Within RPBE, La3Si2 in P4/mbm (-1.5% biaxial strain in the (110) plane) is found to have a D(E) averaged from about 0.2 eV below to about 0.2 eV above E_F of 1.071 states/eV per atom. V3WO8 in P1 was studied in DFT-PBE, where its ΔH_f equals -2.17 eV per atom. orthorhombic BaI2 in Pnma (+4.5% biaxial strain in the (001) plane, other dimensions held) was studied in DFT-PBE (remark: without LO-TO splitting), where its highest phonon wavenumber at q = 0 (without LO–TO splitting) equals 95 cm-1. ScInO3 in R3c (at 20 GPa) was studied in PBEsol0, where its calculated band-gap energy equals 5.63 eV.